DFT results

| crystal | system | theory | remark | effective correlation energy U [eV] |
|---|---|---|---|---|
| N on O's site in amorphous In-Ga-Zn oxide (In:Ga:Zn = 1:2:1) | at an O site originally bonded to Ga at 1.82 Å, Ga at 1.85 Å, Ga at 2.09 Å | HSE06 | a learned potential made the glass; not checked against measurements, and a related check on crystals missed; a single hole may be bound too weakly; one site in one model; includes a lasting rearrangement of the glass | -0.72 |